| Crystal | Symmetry | Functional | 1D u$_{rms}$(Mn) at 0 K [Å] | 1D u$_{rms}$(Pd) at 0 K [Å] | 1D u$_{rms}$(O) at 0 K [Å] |
|---|---|---|---|---|---|
| Mn2PdO6 | C2/m | r²SCAN+U+rVV10 | 0.036 | 0.030 | 0.051 |